Computed values

With r²SCAN+rVV10, we obtain for the reaction HfCpCl3 → Hf(C5H5)Cl2* + Cl* (HfCpCl3 = trichloro(cyclopentadienyl)hafnium) at a full inhibitor layer of acetylacetone (enol) (bound by Hacac → C5H7O2* + ½ H2; 2.7 per nm²) on clean tungsten (110) surface (1.48 nm² cell) (remark: not checked against measurements; from a constrained structure, not a true saddle) an energy of the transition state with respect to the separated reactants of 1.11 eV and an ETS − EIS, with the adsorbed state as initial state (IS) of 1.68 eV.
Calculations on the reaction O-H* + Ru(tmm)(CO)3 → O-Ru(CO)3(tmm·H)* (Ru(tmm)(CO)3 = tricarbonyl(trimethylenemethane)ruthenium) at a full inhibitor layer of butyl(dimethylamino)dimethylsilane (bound by SiMe2(nBu)(NMe2) + H* → SiC6H15* + C2H7N; 0.7 per nm²) on methylated a-SiO2 representing SiOCH, with surface densities of 2.8 nm⁻² for Si-CH3 and 1.4 nm⁻² for OH (1.45 nm² cell) with ωB97M-V//r²SCAN+rVV10 (remark: not checked against measurements; a higher saddle may lie on the way; an unconfirmed saddle; one patch of a glass that a learned potential made; the slab may have a lower form) yield an energy of the transition state with respect to the separated reactants of 1.10 eV, an ETS − EIS, with the adsorbed state as initial state (IS) of 1.80 eV and a ΔETS = ETS(with inhibitor) − ETS(without inhibitor), best site on each surface of 0.47 eV.
With rev-vdW-DF2//r²SCAN+rVV10, we obtain for the reaction [CHO2]* + MoO2Cl2 → Cl* + [CHO2]MoO2Cl at a full inhibitor layer of HCOOH (bound by HCOOH + NH2* → CHO2* + NH3; 4.3 per nm²), less one molecule per cell, on a-Si3N4 with an areal density of 4.3 per nm² for NH2 and 4.3 per nm² for NH (1.16 nm² cell) (remark: not checked against measurements; an unconfirmed saddle; its edge-sharing tetrahedra may be unusually reactive; one patch of a glass that a learned potential made; the slab has a lower form) an energy of the transition state with respect to the separated reactants of 0.70 eV and an ETS − EIS, with the adsorbed state as initial state (IS) of 1.59 eV.
Calculations on the reaction Ru(tmm)(CO)3 → Ru(tmm)(CO)2* + CO* (Ru(tmm)(CO)3 = tricarbonyl(trimethylenemethane)ruthenium) at a full inhibitor layer of trichloro(propyl)silane (bound by Si(nPr)Cl3 → SiC3H7Cl* + 2 Cl*; 1.3 per nm²), less one molecule per cell, on clean ruthenium (0001) surface (1.57 nm² cell) with rev-vdW-DF2//r²SCAN+rVV10 (remark: not checked against measurements; the inhibitors move aside, over an unknown barrier) yield an energy of the transition state with respect to the separated reactants of -3.26 eV, a ΔETS = ETS(with inhibitor) − ETS(without inhibitor), best site on each surface of 0.07 eV and a reaction energy with the products still adsorbed, referenced to the separated reactants of -3.43 eV.
Calculations on the reaction O-H* + Mo(MeCp)(CO)2(NO) → O-Mo(CO)2(NO)* + MeCpH (Mo(MeCp)(CO)2(NO) = dicarbonyl(methylcyclopentadienyl)(nitrosyl)molybdenum) at a full inhibitor layer of acetic acid (bound by AcOH + OH* → C2H3O2* + H2O; 5.4 per nm²), less one molecule per cell, on amorphous Al2O3 with 7.2 OH per nm² (1.11 nm² cell) with HSE06-D3(BJ)//r²SCAN+rVV10 (remark: not checked against measurements; a higher saddle may lie on the way; an unconfirmed saddle; one patch of a glass that a learned potential made; the reference layer relaxed to a lower form; the slab has a lower form) yield an energy of the transition state with respect to the separated reactants of 2.15 eV, an ETS − EIS, with the adsorbed state as initial state (IS) of 3.12 eV and a ΔETS = ETS(with inhibitor) − ETS(without inhibitor), best site on each surface of 1.95 eV.